Computed values

Q: What does r²SCAN give for W4SiSe7 (space group No. 8) (two widely spaced dopants) (remark: doubtful: the moment doesn't fit the electron count, so bands are partly filled on this k-mesh)?
A: The calculated energy gap between occupied and unoccupied states is 0.000 eV.

Task: estimate the r²SCAN+D3(BJ) result for As substituting for Te in Na5CuO2Te (space group P4/mmm) (1 in 4).
Answer: net spin magnetisation per cell 1 μB and largest on-site spin moment 0.505 μB

Task: estimate the r²SCAN result for scandium silver arsenide (ScAgAs2) (space group No. 129).
Answer: average volume per atom 18.7 Å³/atom

Task: estimate the HSE06 result for the (110) facet of intermetallic Y5PtZn4 (space group No. 123) (film thickness 7.5 Å).
Answer: density of electronic states g(E) within roughly 0.2 eV on either side of the Fermi level 0.724 states/eV per atom

Task: estimate the PET-OMat-S (machine-learned potential) result for intermetallic Sr6CuAg5Zn6 (space group No. 189).
Answer: enthalpy of formation -0.21 eV atom⁻¹

Q: What does WC give for kotulskite (palladium monotelluride) (space group No. 194)?
A: The density of electronic states g(E) within roughly 0.2 eV on either side of the Fermi level is 0.514 states/eV per atom and the average electron speed at the Fermi level is 5.839 10⁵ m/s.

Task: estimate the TPSSh result for selenium-site arsenic (4-fold site) in lanthanum diselenide (space group No. 12) (1 of 20 replaced).
Answer: net spin magnetisation per cell 1 μB and largest on-site spin moment 0.325 μB

Q: What does TM give for platinum palladium telluride (PtPd3Te8) (space group No. 164) (remark: doubtful: it includes the strain energy of another functional's geometry)?
A: The enthalpy of formation is -0.34 eV atom⁻¹.

Task: estimate the r²SCAN result for a neutral lanthanum vacancy in intermetallic Mg6LaIn2 (space group No. 123) (36-atom host supercell).
Answer: avg. 1NN radial relaxation around the defect (+ outward, − inward) 0.002 Å and maximum displacement of a host atom from its unrelaxed position 0.025 Å

Q: What does r²SCAN+rVV10 give for magnesium-site calcium (13-fold site) in intermetallic Mg2Ga (space group No. 189) (1 of 18 replaced) (remark: doubtful)?
A: The density of electronic states g(E) within roughly 0.4 eV on either side of the Fermi level is 0.295 states/eV per atom.

Q: What does TASK give for the (100) facet of calcium iridium boride (CaIrB) (space group No. 12) (film thickness 3.5 Å)?
A: The calculated band gap is 0.00 eV.

Q: What does HSE06 give for NaMg2AlS4 (space group I-42m)?
A: The calculated maximum gap around the Fermi energy is 4.493 eV and the calculated energy gap between occupied and unoccupied states is 4.493 eV.

Q: What does r²SCAN give for titanium-site bismuth in HfGa2-type Al2Ti (1 of 8 replaced)?
A: The substitution energy E_sub is 3.88 eV.

Task: estimate the r²SCAN result for a neutral platinum vacancy (next to 5 Se and 1 Te) in a sheet of ordered PtSe1.5Te0.5 (24-atom host supercell) (remark: doubtful).
Answer: WF 5.29 eV

Q: What does HSE12 give for the (100) surface of Ba4SbI5 (space group C2/m) (10.1 Å film)?
A: The calculated min. direct gap is 2.343 eV.

Task: estimate the r²SCAN result for a neutral barium vacancy in intermetallic Ba2MgGa4Al3 (space group No. 115) (30-atom host supercell).
Answer: density of electronic states g(E) within roughly 0.4 eV on either side of the Fermi level 0.347 states/eV per atom

Q: What does vdW-DF3-opt2 give for gold-site palladium (site 1 of 2) in intermetallic Sr4Au3Bi (space group No. 139) (1 of 15 replaced)?
A: The substitution energy E_sub is 0.62 eV.

Task: estimate the SevenNet-0 (machine-learned potential) result for Nb2WSi2 (space group P4/mbm) (remark: without LO-TO splitting).
Answer: top zone-centre optical mode 396 cm^-1

Q: What does HISS give for intermetallic Ni5Al3 (space group No. 65)?
A: The calculated band gap is 0.00 eV.

Task: estimate the LDA result for the (11-20) facet of rubidium lithium lead chloride (RbLiPbCl6) (space group No. 149) (film thickness 9.9 Å).
Answer: valence band maximum below the vacuum level 6.73 eV

Q: What does HSE06 give for Cs4RhO4 (space group C2/m)?
A: The a is 10.51 Å, the b lattice parameter is 6.715 Å and the c lattice constant is 6.821 Å.

Task: estimate the r²SCAN result for intermetallic Ca3Pt4Zn7 (space group No. 2).
Answer: a 4.284 Å, b lattice parameter 8.046 Å and c lattice constant 8.303 Å

Task: estimate the r²SCAN result for Mg2ZnBN3 (space group I4/mmm).
Answer: median of the optical transition energies 6.762 eV and formation energy referenced to the P4/mmm phases of Mg3BN3 and Zn3BN3 -16.54 meV atom⁻¹

Task: estimate the r²SCAN result for intermetallic AuCu3Sn2Bi2 (space group No. 156).
Answer: density of electronic states g(E) within roughly 0.2 eV on either side of the Fermi level 0.402 states/eV per atom

Q: What does r²SCAN give for neutral interstitial oxygen in magnesium cadmium tin oxide (MgCd3Sn2O8) (space group No. 6) (supercell size: 56 atoms, reference: pure elements)?
A: The E_form is 1.53 eV.

Q: What does PBEsol give for the (11-20) facet of intermetallic BaIrNiCu (space group No. 160) (film thickness 6.3 Å)?
A: The surface energy per unit area is 1.51 J/m^2.

Task: estimate the PBEsol result for intermetallic SrNi2Al9 (space group No. 191).
Answer: density of electronic states g(E) within roughly 0.4 eV on either side of the Fermi level 0.350 states/eV per atom

Q: What does HSE06 give for the (001) facet of lutetium orthotantalate (space group No. 12) (film thickness 13.4 Å)?
A: The calculated band gap is 5.06 eV.

Task: estimate the r²SCAN+rVV10 result for a sheet of MnS2O6F2 (space group P-3) (1 layer).
Answer: orientationally averaged effective hole mass (harmonic average) 3.800 m₀ and largest on-site spin moment 4.440 μB

Q: What does r²SCAN0 give for iron-site zirconium in rhombohedral bismuth iron oxide (1 of 8 replaced) (remark: doubtful)?
A: The calculated maximum gap around the Fermi energy is 1.833 eV.

Q: What does PET-MAD-S 1.6 (machine-learned potential) give for Au2Ag3 (space group R-3m)?
A: The enthalpy of formation is -0.04 eV atom⁻¹.

Task: estimate the r²SCAN+SOC result for a neutral copper vacancy (next to 2 Al, 4 Cu and 5 Pt) in intermetallic Pt4Cu3Al3 (space group No. 1) (30-atom host supercell).
Answer: density of electronic states g(E) within roughly 0.4 eV on either side of the Fermi level 0.393 states/eV per atom